1. alpha-oxygen (space group C2/m): r2SCAN+D3(BJ) net spin moment 1.0 Bohr magnetons per atom
2. C38-type manganese aluminum germanide, -2% biaxial strain in the (110) plane: HSE12 net spin moment 1.2 Bohr magnetons per atom [measured: unstrained MnAlGe (Cu2Sb type, P4/nmm): saturation moment per atom = 0.567 μB (spontaneous moment)]
3. Co3Pt6Ni2Pd (space group P-1): HSE06 net spin moment 0.9 Bohr magnetons per atom
4. CN$_4$Ru$_2$W$_3$ (space group P3m1): WC net spin moment 0.0 Bohr magnetons per atom